Computed values

| Formula | Symmetry | System | Method | Remark | Surface energy γ [J m-2] |
|---|---|---|---|---|---|
| Cs3SbO | #115 | (110) slab | r2SCAN+rVV10 | perhaps lowered by a distortion | 0.3 |
| MgMoO4 | #2 | (010) slab | r²SCAN | - | 0.5 |
| L10 FePd | - | (201) slab | r²SCAN | - | 1.9 |
| RaTaO3 | #221 | (211) slab | r²SCAN | - | 1.4 |